formula; method; remark; n-SBH [eV]; p-SBH [eV]
6H-SiC (000-1) covered by Hf5Ge3; r2SCAN with HSE06 band edges; this method failed its lab check; 0.93; 1.98
Cd2SeTe (110) covered by ScPt3; r2SCAN with HSE06 band edges; this method failed its lab check; -0.17; 1.26
film of Im-3m Cr (110) on P63/mmc WSe2 (0001); r2SCAN+rVV10 with HSE06 band edges; this method failed a lab check: a barrier's change between two metals on one substrate; 0.57; 0.85
Si (111) covered by Co2Si, with Zr segregation; r2SCAN with HSE06 band edges; this method failed its lab check; 0.11; 1.01